Calculated properties

| compound | space group | system | theory | remark | result |
|---|---|---|---|---|---|
| m-phase ZrO$_2$ (P21/c) with a cerium content of 6.25% of all cations | - | on a (111) polar-phase template at +1% epitaxial strain, in its own energetically favored orientation, one Zr$_{30}$Ce$_2$O$_{64}$ quasirandom configuration | HSE06 on r2SCAN+rVV10 geometries | not checked against measurements | calculated band gap (counting any defect levels) 4.27 eV |
| AlMe3 adsorbed on β-Si3N4(0001) with 6.0 OH and 6.0 NH per nm² | - | 0.67 intact molecules per nm² | r2SCAN+rVV10 | the surface is metastable, as it has a lower form | Q$_{Bader}$(adsorbate), net 0.05 e; vacuum level shift ΔE$_{vac}$ due to adsorption 0.07 eV |
| LiAg2Ge | Fm-3m | - | RPBE + Boltzmann transport | the same calculation in r2SCAN missed its lab check | electron mean free path λ at 295 K, from the ρλ product and the phonon-limited resistivity 8.44 nm; current-weighted electron MFP at 295 K 8.68 nm |
| gaseous Re(OH)3 | - | name: trihydroxorhenium | ωB97M-V//ωB97X-D3(BJ) | - | ground state multiplicity M 3 |
| the gas-phase dissociative electron attachment e⁻ + FeI(CO)3 → FeI(CO)2⁻ + CO | - | - | PBE0-D3(BJ)//ωB97X-D3(BJ) | not checked against measurements; the double hybrid and the other functionals disagree; a ground state's spin is unsure | thermodynamic threshold energy at 0 K -1.26 eV |
| α-Al$_2$O$_3$ | - | aluminum-site magnesium, most favourable atomic arrangement for each defect charge | HSE | the supercell may bias an open shell's anisotropy; it may have changed its form; not checked against measurements | change in defect formation energy at -2% biaxial strain in the (001) plane for charge state +1, with the Fermi level at the VBM 362 meV |
| substitutional O at the Co site 0.2 Å below the Al/Co-terminated CoAl(110) surface | - | O moves off-site on relaxation | rev-vdW-DF2 | metastable, as the impurity lies lower away from the site | O height above the topmost atoms of the clean surface 0.54 Å; displacement Δr of O from its nominal lattice site 1.52 Å; distance from the oxygen atom to its nearest aluminum neighbor 1.89 Å; distance from the oxygen atom to its nearest cobalt neighbor 1.93 Å; AIM atomic charge q_O -1.48 e; maximum host-atom displacement 0.27 Å |
| anatase TiO2 with 1 Ga for Ti and 1 Cl for O in 16 formula units | - | lowest arrangement found, stress-free, space group P1, the ideal anatase cell's axes a ≤ b | r2SCAN+rVV10 | not checked against measurements; the cell is polar, so this may be a frozen ferroelectric's response; includes local shifts around the defects | P$_{ionic}$ from formal oxidation states 3.8 μC/cm² |